DFT results

Formula; Symmetry; System; Method; Calculated bandgap [eV]
orthorhombic Ba3Pd2Ga2; Immm, orthorhombic; (100) surface, 8.7 Å film; HSE12; 0.00
monoclinic MgCdTeS; Cm, monoclinic; -; sX-LDA; 1.61
tetragonal LiMgBN2; I-4m2, tetragonal; (100) surface, 7.6 Å film; HSEsol; 3.59
hexagonal CaMgAl; P-62m, hexagonal; (10-10) surface, 6.8 Å film; DFT-HSE06; 0.00
orthorhombic InSn5; Cmmm, orthorhombic; (010) surface, 21.6 Å film; BEEF-vdW; 0.00
tetragonal Rh2InSn; I4/mmm, tetragonal; -; WC; 0.00
LaRhGa; -; (10-10) thin film, about 12 Å thick (on the ordered crystal's own axes), with Zr for the outermost La; rev-vdW-DF2; 0.00
tetragonal Ti4MoCo3; P4/mmm, tetragonal; -; DFT-HSE06; 0.00
tetragonal Ni2InBi3; P42/mcm, tetragonal; -; DFT-HSE06; 0.00
Y2Co2Ga; Cmmm; (100) surface, 5.6 Å film; DFT-r2SCAN; 0.00
trigonal Mo3IrPtAl3; P3, trigonal; -; DFT-HSE06; 0.00
tetragonal NbPdGa; I4mm, tetragonal; (110) surface, 6.1 Å film; HISS; 0.00